DFT results

compound	system	method	remark	result
polar Pca2₁ Hf0.5Zr0.5O2 with cation-site fractions of 6.25% Sc and 3.12% W	zero external stress, one Zr15Hf14Sc2WO64 SQS supercell, one domain, index 1 for the long axis and 3 for the polar axis, pointing along P relative to fluorite	PBEsol	not checked against measurements	elastic constant C11 356 GPa; elastic constant C22 377 GPa; elastic constant C33 367 GPa; elastic constant C23 124 GPa; elastic constant C13 106 GPa; elastic constant C12 139 GPa
wurtzite GaN with 12.5% Ca and 12.5% Sn on the cation sublattice	fully relaxed, single Ga36Ca6Sn6N48 SQS, single domain	r2SCAN	not checked against measurements	elastic constant C11 277 GPa; elastic constant C12 120 GPa; elastic constant C13 97 GPa; elastic constant C33 278 GPa; elastic constant C44 75 GPa
o-HfO2 (Pca2₁, polar)	(101) layer strained biaxially by +3%, no domain walls, long axis as 1 and polarization direction as 3, fluorite taken as the nonpolar reference	PBEsol	not checked against measurements	elastic constant C11 235 GPa; elastic constant C22 366 GPa; elastic constant C33 359 GPa; elastic constant C23 97 GPa; elastic constant C13 53 GPa; elastic constant C12 59 GPa
calcium-doped Hf0.5Zr0.5O2 in the polar Pca2_1 phase, Ca on 3.12% of cation sites with compensating V_O on 1.56% of O sites	biaxially strained (-2%) (111) film, one Zr16Hf15CaO63 special quasi-random supercell, monodomain state, direction 1 the long axis and direction 3 the polar axis, with P measured from fluorite	r2SCAN+rVV10	not checked against measurements	elastic constant C11 421 GPa; elastic constant C22 401 GPa; elastic constant C33 387 GPa; elastic constant C23 135 GPa; elastic constant C13 139 GPa; elastic constant C12 176 GPa
polar orthorhombic (Pca21) ZrO2 with Lu on 18.8% of the cation sites and compensating vacancies on 4.69% of the O sites	stress-free, one quasi-random Zr26Lu6O61 cell, single domain, axis 1 the long one and 3 along the polarization as counted from fluorite	PBEsol	not checked against measurements; the polar phase is strongly distorted	elastic constant C11 307 GPa; elastic constant C22 377 GPa; elastic constant C33 353 GPa; elastic constant C23 127 GPa; elastic constant C13 86 GPa; elastic constant C12 129 GPa
wurtzite AlN with 25% Be and 25% Ge on the cation sublattice	fully relaxed, single Al24Be12Ge12N48 SQS, single domain	HSE06	not checked against measurements	elastic constant C11 391 GPa; elastic constant C12 122 GPa; elastic constant C13 96 GPa; elastic constant C33 402 GPa; elastic constant C44 119 GPa
wurtzite Ga0.75Sc0.25N doped with 2.08% In on the cation sites	fully relaxed, single Ga35Sc12InN48 SQS, single domain	LDA	not checked against measurements	elastic constant C11 300 GPa; elastic constant C12 145 GPa; elastic constant C13 125 GPa; elastic constant C33 268 GPa; elastic constant C44 78 GPa
barium-doped ZrO2 in the polar Pca2_1 phase, Ba on 3.12% of cation sites with compensating V_O on 1.56% of O sites	biaxially strained (0%) (001) film, one Zr31BaO63 special quasi-random supercell, monodomain state, direction 1 the long axis and direction 3 the polar axis, with P measured from fluorite	PBEsol	not checked against measurements	elastic constant C11 345 GPa; elastic constant C22 339 GPa; elastic constant C33 341 GPa; elastic constant C23 114 GPa; elastic constant C13 106 GPa; elastic constant C12 133 GPa
wurtzite GaN with 4.17% Li and 8.33% Ti on the cation sublattice	fully relaxed, single Ga42Ti4Li2N48 SQS, single domain	LDA	not checked against measurements	elastic constant C11 330 GPa; elastic constant C12 133 GPa; elastic constant C13 106 GPa; elastic constant C33 357 GPa; elastic constant C44 86 GPa
Zn-substituted wurtzite Al0.67Sc0.33N, 12.5% on cation sites, with 4.17% of N sites vacant to compensate	fully relaxed, single Al26Sc16Zn6N46 SQS, single domain	r2SCAN	not checked against measurements	elastic constant C11 263 GPa; elastic constant C12 134 GPa; elastic constant C13 117 GPa; elastic constant C33 182 GPa; elastic constant C44 91 GPa
polar orthorhombic (Pca21) HfO2 with Sc on 6.25% of the cation sites, compensating vacancies on 1.56% of the O sites and uncompensated vacancies on 3.12% of the O sites	stress-free, one quasi-random Hf30Sc2O61 cell, single domain, axis 1 the long one and 3 along the polarization as counted from fluorite	HSE06	not checked against measurements	elastic constant C11 354 GPa; elastic constant C22 394 GPa; elastic constant C33 391 GPa; elastic constant C23 129 GPa; elastic constant C13 104 GPa; elastic constant C12 138 GPa
aluminum-doped Hf0.5Zr0.5O2 in the polar Pca2_1 phase, Al on 6.25% of cation sites with compensating V_O on 1.56% of O sites	biaxially strained (+1%) (001) film, one Hf15Zr15Al2O63 special quasi-random supercell, monodomain state, direction 1 the long axis and direction 3 the polar axis, with P measured from fluorite	r2SCAN	not checked against measurements	elastic constant C11 250 GPa; elastic constant C22 372 GPa; elastic constant C33 378 GPa; elastic constant C23 124 GPa; elastic constant C13 76 GPa; elastic constant C12 89 GPa
praseodymium-doped HfO2 in the polar Pca2_1 phase, Pr on 12.5% of cation sites with compensating V_O on 3.12% of O sites	zero external stress, one Hf28Pr4O62 SQS supercell, one domain, index 1 for the long axis and 3 for the polar axis, pointing along P relative to fluorite	r2SCAN	not checked against measurements; the polar phase is strongly distorted	elastic constant C11 286 GPa; elastic constant C22 389 GPa; elastic constant C33 378 GPa; elastic constant C23 131 GPa; elastic constant C13 83 GPa; elastic constant C12 118 GPa
strontium-doped HfO2 in the polar Pca2_1 phase, Sr on 3.12% of cation sites with compensating V_O on 1.56% of O sites	biaxially strained (-1%) (111) film, one Hf31SrO63 special quasi-random supercell, monodomain state, direction 1 the long axis and direction 3 the polar axis, with P measured from fluorite	r2SCAN+rVV10	not checked against measurements	elastic constant C11 415 GPa; elastic constant C22 396 GPa; elastic constant C33 388 GPa; elastic constant C23 130 GPa; elastic constant C13 127 GPa; elastic constant C12 163 GPa
wurtzite GaN with 25% Be and 25% Si on the cation sublattice	fully relaxed, single Ga24Be12Si12N48 SQS, single domain	r2SCAN	not checked against measurements	elastic constant C11 382 GPa; elastic constant C12 117 GPa; elastic constant C13 95 GPa; elastic constant C33 421 GPa; elastic constant C44 116 GPa
w-Al0.75Sc0.25N:(Si,C) with Si substituting 4.17% of cations and C substituting 4.17% of anions	fully relaxed, single Al34Sc12Si2C2N46 SQS, single domain	r2SCAN+rVV10	not checked against measurements	elastic constant C11 334 GPa; elastic constant C12 152 GPa; elastic constant C13 129 GPa; elastic constant C33 242 GPa; elastic constant C44 109 GPa
wurtzite GaN with 8.33% Mg and 8.33% Zr on the cation sublattice	(0001) film, biaxial strain ε = +2%, one Ga40Mg4Zr4N48 quasirandom cell, no domain walls	LDA	not checked against measurements	elastic constant C11 294 GPa; elastic constant C12 113 GPa; elastic constant C13 101 GPa; elastic constant C33 286 GPa; elastic constant C44 88 GPa
wurtzite GaN with 33.3% Zn and 16.7% Nb on the cation sublattice	fully relaxed, single Ga24Zn16Nb8N48 SQS, single domain	LDA	not checked against measurements	elastic constant C11 284 GPa; elastic constant C12 136 GPa; elastic constant C13 112 GPa; elastic constant C33 251 GPa; elastic constant C44 66 GPa
wurtzite GaN with Gd on 33.3% of the cation sites	(0001) film at +1% biaxial strain, one quasi-random Ga32Gd16N48 cell, single domain	r2SCAN	not checked against measurements	elastic constant C11 218 GPa; elastic constant C12 113 GPa; elastic constant C13 108 GPa; elastic constant C33 214 GPa; elastic constant C44 62 GPa
lanthanum-doped HfO2 in the polar Pca2_1 phase, La on 6.25% of cation sites with compensating V_O on 1.56% of O sites	biaxially strained (+2%) (001) film, one Hf30La2O63 special quasi-random supercell, monodomain state, direction 1 the long axis and direction 3 the polar axis, with P measured from fluorite	LDA	not checked against measurements	elastic constant C11 293 GPa; elastic constant C22 359 GPa; elastic constant C33 341 GPa; elastic constant C23 114 GPa; elastic constant C13 92 GPa; elastic constant C12 100 GPa
scandium-doped ZrO2 in the polar Pca2_1 phase, Sc on 18.8% of cation sites with compensating V_O on 4.69% of O sites	zero external stress, one Zr26Sc6O61 SQS supercell, one domain, index 1 for the long axis and 3 for the polar axis, pointing along P relative to fluorite	HSE06	not checked against measurements; the polar phase is strongly distorted; a more distorted form of the stress-free polar phase is lower	elastic constant C11 271 GPa; elastic constant C22 385 GPa; elastic constant C33 398 GPa; elastic constant C23 125 GPa; elastic constant C13 84 GPa; elastic constant C12 122 GPa
wurtzite AlN doped with 25% B on the cation sites	fully relaxed, single Al36B12N48 SQS, single domain	r2SCAN	not checked against measurements	elastic constant C11 452 GPa; elastic constant C12 149 GPa; elastic constant C13 119 GPa; elastic constant C33 404 GPa; elastic constant C44 136 GPa
wurtzite AlN doped with 8.33% Y on the cation sites	(0001) film, biaxial strain ε = -2%, one Al44Y4N48 quasirandom cell, no domain walls	LDA	not checked against measurements	elastic constant C11 374 GPa; elastic constant C12 168 GPa; elastic constant C13 129 GPa; elastic constant C33 363 GPa; elastic constant C44 92 GPa
wurtzite Al0.67Sc0.33N with Mg on 6.25% of the cation sites and compensating vacancies on 2.08% of the N sites	stress-free, one quasi-random Al29Sc16Mg3N47 cell, single domain	LDA	not checked against measurements	elastic constant C11 282 GPa; elastic constant C12 150 GPa; elastic constant C13 131 GPa; elastic constant C33 158 GPa; elastic constant C44 94 GPa
wurtzite Al0.67Sc0.33N doped with 16.7% Ga on the cation sites	fully relaxed, single Al24Sc16Ga8N48 SQS, single domain	LDA	not checked against measurements	elastic constant C11 305 GPa; elastic constant C12 157 GPa; elastic constant C13 138 GPa; elastic constant C33 200 GPa; elastic constant C44 94 GPa
polar orthorhombic (Pca21) HfO2 with Zr on 25% of the cation sites, with the dopants filling adjacent cation planes in turn, normal to the polar phase's a axis	stress-free, Hf24Zr8O64 cell, single domain, axis 1 the long one and 3 along the polarization as counted from fluorite	LDA	not checked against measurements	elastic constant C11 426 GPa; elastic constant C22 413 GPa; elastic constant C33 395 GPa; elastic constant C23 139 GPa; elastic constant C13 134 GPa; elastic constant C12 172 GPa
wurtzite AlN with 4.17% Ca and 2.08% V on the cation sublattice	fully relaxed, single Al45Ca2VN48 SQS, single domain	r2SCAN	not checked against measurements	elastic constant C11 373 GPa; elastic constant C12 136 GPa; elastic constant C13 110 GPa; elastic constant C33 344 GPa; elastic constant C44 112 GPa
calcium-doped HfO2 in the polar Pca2_1 phase, Ca on 3.12% of cation sites with compensating V_O on 1.56% of O sites	biaxially strained (-3%) (001) film, one Hf31CaO63 special quasi-random supercell, monodomain state, direction 1 the long axis and direction 3 the polar axis, with P measured from fluorite	LDA	not checked against measurements	elastic constant C11 485 GPa; elastic constant C22 402 GPa; elastic constant C33 447 GPa; elastic constant C23 168 GPa; elastic constant C13 170 GPa; elastic constant C12 235 GPa
polar orthorhombic (Pca21) HfO2 with Sm on 18.8% of the cation sites and compensating vacancies on 4.69% of the O sites	stress-free, one quasi-random Hf26Sm6O61 cell, single domain, axis 1 the long one and 3 along the polarization as counted from fluorite	r2SCAN	not checked against measurements; the polar phase is strongly distorted	elastic constant C11 332 GPa; elastic constant C22 377 GPa; elastic constant C33 373 GPa; elastic constant C23 131 GPa; elastic constant C13 111 GPa; elastic constant C12 124 GPa
wurtzite AlN doped with 16.7% Sb on the cation sites	fully relaxed, single Al40Sb8N48 SQS, single domain	LDA	not checked against measurements; the gap is narrow, which makes responses unsure	elastic constant C11 308 GPa; elastic constant C12 117 GPa; elastic constant C13 100 GPa; elastic constant C33 319 GPa; elastic constant C44 86 GPa
wurtzite Al0.67Sc0.33N with Mg on 2.08% of the cation sites and O on 2.08% of the anion sites	stress-free, one quasi-random Al31Sc16MgN47O cell, single domain	PBEsol	not checked against measurements	elastic constant C11 292 GPa; elastic constant C12 148 GPa; elastic constant C13 133 GPa; elastic constant C33 175 GPa; elastic constant C44 97 GPa
wurtzite AlN with 16.7% Zn and 16.7% Si on the cation sublattice	(0001) film, biaxial strain ε = +2%, one Al32Zn8Si8N48 quasirandom cell, no domain walls	LDA	not checked against measurements	elastic constant C11 344 GPa; elastic constant C12 112 GPa; elastic constant C13 108 GPa; elastic constant C33 328 GPa; elastic constant C44 110 GPa